Calculated properties

r2SCAN run on type-II clathrate Ge [Fd-3m], at 600 kelvin finished: upper cut-off frequency enclosing 50% of the integrated spectral thermal conductivity κ(ω) = 38 cm⁻¹, upper cut-off frequency enclosing 90% of the integrated spectral thermal conductivity κ(ω) = 91 cm⁻¹
r2SCAN run on CaZn2Ti2O7 [Imm2], at 300 kelvin finished: upper cut-off frequency enclosing 50% of the integrated spectral thermal conductivity κ(ω) = 70 cm⁻¹, upper cut-off frequency enclosing 90% of the integrated spectral thermal conductivity κ(ω) = 236 cm⁻¹
r2SCAN run on Sr2GaGeN [P21/m], at 600 K finished: upper cut-off frequency enclosing 50% of the integrated spectral thermal conductivity κ(ω) = 53 cm⁻¹, upper cut-off frequency enclosing 90% of the integrated spectral thermal conductivity κ(ω) = 105 cm⁻¹
r2SCAN+U run on Y2NiTiO6 [P2_1/c], at 600 kelvin finished: upper cut-off frequency enclosing 50% of the integrated spectral thermal conductivity κ(ω) = 64 cm⁻¹, upper cut-off frequency enclosing 90% of the integrated spectral thermal conductivity κ(ω) = 219 cm⁻¹
r2SCAN run on La2ScAlO6 [P2_1/c], at 600 kelvin finished: upper cut-off frequency enclosing 50% of the integrated spectral thermal conductivity κ(ω) = 68 cm⁻¹, upper cut-off frequency enclosing 90% of the integrated spectral thermal conductivity κ(ω) = 406 cm⁻¹
r2SCAN run on AuPO4 [C2/c], at 600 kelvin finished: upper cut-off frequency enclosing 50% of the integrated spectral thermal conductivity κ(ω) = 47 cm⁻¹, upper cut-off frequency enclosing 90% of the integrated spectral thermal conductivity κ(ω) = 147 cm⁻¹
r2SCAN run on InSbO4 [Cmmm], at 300 K finished: upper cut-off frequency enclosing 50% of the integrated spectral thermal conductivity κ(ω) = 99 cm⁻¹, upper cut-off frequency enclosing 90% of the integrated spectral thermal conductivity κ(ω) = 227 cm⁻¹
r2SCAN run on monoclinic AlNbO4 [C2/m], at 300 K finished: upper cut-off frequency enclosing 50% of the integrated spectral thermal conductivity κ(ω) = 84 cm⁻¹, upper cut-off frequency enclosing 90% of the integrated spectral thermal conductivity κ(ω) = 235 cm⁻¹
r2SCAN run on Ag2GeTeO6 [P-31c], at 600 kelvin finished: upper cut-off frequency enclosing 50% of the integrated spectral thermal conductivity κ(ω) = 187 cm⁻¹, upper cut-off frequency enclosing 90% of the integrated spectral thermal conductivity κ(ω) = 358 cm⁻¹
r2SCAN run on MgBeS2 [I-42d], at 600 kelvin finished: upper cut-off frequency enclosing 50% of the integrated spectral thermal conductivity κ(ω) = 87 cm⁻¹, upper cut-off frequency enclosing 90% of the integrated spectral thermal conductivity κ(ω) = 234 cm⁻¹
r2SCAN+U run on MnHfSb2O8 [Cmmm], at 600 kelvin finished: upper cut-off frequency enclosing 50% of the integrated spectral thermal conductivity κ(ω) = 78 cm⁻¹, upper cut-off frequency enclosing 90% of the integrated spectral thermal conductivity κ(ω) = 237 cm⁻¹
r2SCAN+rVV10 run on Cd2Sn2Sb3P [C2], at 300 kelvin finished: upper cut-off frequency enclosing 50% of the integrated spectral thermal conductivity κ(ω) = 24 cm⁻¹, upper cut-off frequency enclosing 90% of the integrated spectral thermal conductivity κ(ω) = 68 cm⁻¹
r2SCAN run on orthorhombic Gd2Si2O7 [Pnma], at 600 kelvin finished: upper cut-off frequency enclosing 50% of the integrated spectral thermal conductivity κ(ω) = 52 cm⁻¹, upper cut-off frequency enclosing 90% of the integrated spectral thermal conductivity κ(ω) = 141 cm⁻¹
r2SCAN run on Sr3AgBiO6 [R-3c], at 300 K finished: upper cut-off frequency enclosing 50% of the integrated spectral thermal conductivity κ(ω) = 44 cm⁻¹, upper cut-off frequency enclosing 90% of the integrated spectral thermal conductivity κ(ω) = 181 cm⁻¹
r2SCAN run on KH [Fm-3m], at 300 K finished: upper cut-off frequency enclosing 50% of the integrated spectral thermal conductivity κ(ω) = 79 cm⁻¹, upper cut-off frequency enclosing 90% of the integrated spectral thermal conductivity κ(ω) = 115 cm⁻¹
r2SCAN run on AgBiZrS4 [Imma], at 300 kelvin finished: upper cut-off frequency enclosing 50% of the integrated spectral thermal conductivity κ(ω) = 27 cm⁻¹, upper cut-off frequency enclosing 90% of the integrated spectral thermal conductivity κ(ω) = 102 cm⁻¹
r2SCAN run on NbP2S8 [P-4n2], at 600 kelvin finished: upper cut-off frequency enclosing 50% of the integrated spectral thermal conductivity κ(ω) = 38 cm⁻¹, upper cut-off frequency enclosing 90% of the integrated spectral thermal conductivity κ(ω) = 90 cm⁻¹
r2SCAN+rVV10 run on Ba3Se2S [C2/c], at 300 kelvin finished: upper cut-off frequency enclosing 50% of the integrated spectral thermal conductivity κ(ω) = 42 cm⁻¹, upper cut-off frequency enclosing 90% of the integrated spectral thermal conductivity κ(ω) = 85 cm⁻¹
r2SCAN+rVV10 run on BaSrMgP2 [Cmc2_1], at 600 kelvin finished: upper cut-off frequency enclosing 50% of the integrated spectral thermal conductivity κ(ω) = 45 cm⁻¹, upper cut-off frequency enclosing 90% of the integrated spectral thermal conductivity κ(ω) = 172 cm⁻¹
r2SCAN run on BaZn3Sn4O12 [Im-3], at 600 K finished: upper cut-off frequency enclosing 50% of the integrated spectral thermal conductivity κ(ω) = 83 cm⁻¹, upper cut-off frequency enclosing 90% of the integrated spectral thermal conductivity κ(ω) = 237 cm⁻¹
r2SCAN run on PdAu2F8 [P2_1/c], at 300 kelvin finished: upper cut-off frequency enclosing 50% of the integrated spectral thermal conductivity κ(ω) = 35 cm⁻¹, upper cut-off frequency enclosing 90% of the integrated spectral thermal conductivity κ(ω) = 107 cm⁻¹
r2SCAN run on Cu2MgSiS4 [I-42m], at 300 kelvin finished: upper cut-off frequency enclosing 50% of the integrated spectral thermal conductivity κ(ω) = 40 cm⁻¹, upper cut-off frequency enclosing 90% of the integrated spectral thermal conductivity κ(ω) = 108 cm⁻¹
r2SCAN+U run on BaFe2(PO4)2 [P1], at 600 K finished: upper cut-off frequency enclosing 50% of the integrated spectral thermal conductivity κ(ω) = 67 cm⁻¹, upper cut-off frequency enclosing 90% of the integrated spectral thermal conductivity κ(ω) = 346 cm⁻¹
r2SCAN run on BeCN2 [I-42d], at 600 kelvin finished: upper cut-off frequency enclosing 50% of the integrated spectral thermal conductivity κ(ω) = 130 cm⁻¹, upper cut-off frequency enclosing 90% of the integrated spectral thermal conductivity κ(ω) = 322 cm⁻¹